We ran r²SCAN on In<sub>6</sub>NP<sub>4</sub>As [#146] ((0001)-plane biaxial strain: -2%) (remark: doubtful: the gap is so narrow that the bands may be crossed or inverted) and found that its computed band-gap energy is 0.09 eV.